DFT results

formula, symmetry, case, method, theoretical widest DOS gap near the Fermi level EF [eV], theoretical gap between the highest occupied and lowest unoccupied levels [eV]
ordered Mg0.5Zn0.5Se, P3m1, "substitutional iodine on the selenium site (site 2 of 6), 1-in-18 replacement", PBE, 1.249, 0.000